| Formula | Space group | Functional | Result |
|---|---|---|---|
| rhombohedral AuSiAs | R3m | PET-OMAD-S (machine-learned potential) | elastic stiffness constant C44 20.09 GPa; Poisson's ratio (Hill) 0.284 |
| tetragonal Ni6Zn2N | P4/mmm | SevenNet-0 (machine-learned potential) | elastic stiffness constant C44 62.85 GPa; Poisson's ratio (Hill) 0.365; polycrystalline longitudinal sound velocity 5.648 km s⁻¹; polycrystalline shear wave velocity 2.602 km s⁻¹; θD from the mean sound velocity 392.3 K |
| tetragonal MgCdZn2S4 | I-42m | MACE-MPA-0+D3(BJ) (machine-learned potential) | elastic stiffness constant C44 32.03 GPa; frequency of the highest optical mode at Γ in the computed cell 363.2 cm^-1; Poisson's ratio (Hill) 0.354; polycrystalline longitudinal sound velocity 5.089 km s⁻¹; polycrystalline shear wave velocity 2.416 km s⁻¹; θD from the mean sound velocity 291.0 K |
| tetragonal HfTi3P2 | I4mm | MACE-MPA-0 (machine-learned potential) | elastic stiffness constant C44 88.44 GPa; Poisson's ratio (Hill) 0.264; polycrystalline longitudinal sound velocity 6.117 km s⁻¹; polycrystalline shear wave velocity 3.466 km s⁻¹; θD from the mean sound velocity 462.3 K |
| rhombohedral CdGaSbSe | R3m | PET-OMAD-S (machine-learned potential) | elastic stiffness constant C44 17.56 GPa; Poisson's ratio (Hill) 0.311; polycrystalline longitudinal sound velocity 3.690 km s⁻¹; polycrystalline shear wave velocity 1.934 km s⁻¹; θD from the mean sound velocity 211.3 K |
| ZnAl4As4S | R3m | PET-OMat-S (machine-learned potential) | elastic stiffness constant C44 34.11 GPa; Poisson's ratio (Hill) 0.257; polycrystalline longitudinal sound velocity 5.653 km s⁻¹; polycrystalline shear wave velocity 3.234 km s⁻¹; θD from the mean sound velocity 376.4 K |
| In2CF2 | P-3m1 | LDA | elastic stiffness constant C44 68.08 GPa; Poisson's ratio (Hill) 0.314; polycrystalline longitudinal sound velocity 5.420 km s⁻¹; polycrystalline shear wave velocity 2.825 km s⁻¹; θD from the mean sound velocity 403.7 K |
| tetragonal CsRbBr2F2 | I4mm | PET-MAD-S 1.6 (machine-learned potential) | elastic stiffness constant C44 4.66 GPa; Poisson's ratio (Hill) 0.328; polycrystalline longitudinal sound velocity 2.845 km s⁻¹; polycrystalline shear wave velocity 1.440 km s⁻¹; θD from the mean sound velocity 156.3 K |
| rhombohedral In2SeS | R3m | r2SCAN | elastic stiffness constant C44 20.83 GPa; Poisson's ratio (Hill) 0.298; polycrystalline longitudinal sound velocity 3.650 km s⁻¹; polycrystalline shear wave velocity 1.958 km s⁻¹; θD from the mean sound velocity 222.7 K |
| cubic LiNbIrIn | F-43m | PBEsol | elastic stiffness constant C44 103.5 GPa; Poisson's ratio (Hill) 0.305; polycrystalline longitudinal sound velocity 5.013 km s⁻¹; polycrystalline shear wave velocity 2.656 km s⁻¹; θD from the mean sound velocity 353.9 K |
| tetragonal SrPtTe | I41md | PET-OMat-S (machine-learned potential) | elastic stiffness constant C44 12.54 GPa; Poisson's ratio (Hill) 0.359; polycrystalline longitudinal sound velocity 3.196 km s⁻¹; polycrystalline shear wave velocity 1.498 km s⁻¹; θD from the mean sound velocity 166.2 K |
| hexagonal NaCaLuH6 | P-6 | PET-OMat-S (machine-learned potential) | elastic stiffness constant C44 40.11 GPa; Poisson's ratio (Hill) 0.198; polycrystalline longitudinal sound velocity 4.994 km s⁻¹; polycrystalline shear wave velocity 3.065 km s⁻¹; θD from the mean sound velocity 454.3 K |